First-principles data

[HSE06] orthorhombic Pb3STe2 (Immm, #71) (remark: doubtful): direction-averaged hole mass m_h (harmonic mean) = 0.134 mₑ
[PBEsol] monoclinic ordered Cd2Ge0.5Si0.5O4 (P2/m, #10): direction-averaged hole mass m_h (harmonic mean) = 2.194 mₑ